| Formula | Symmetry | Functional | Enthalpy of formation [eV/atom] |
|---|---|---|---|
| Ta3Mo5 | Fmmm | HSE06 | -0.12 |